Simulation summary

[MS2] ullmannite-type IrBiTe (remark: doubtful: it includes the strain energy of another functional's geometry): formation energy = -0.26 eV per atom
[PBEsol] PdIn2 (I4/mcm): bulk modulus = 93 GPa
[BLYP] Ruddlesden–Popper Sr₃Ti₂O₇ (I4/mmm, no. 139), substitutional Re on the Sr site (9-fold site), on 1 of 12 sublattice sites (remark: doubtful: it includes the strain energy of another functional's geometry): substitution energy = 8.17 eV
[HSE06] orthorhombic BaPdBiSb (Cmcm, no. 63): calculated band gap = 0.00 eV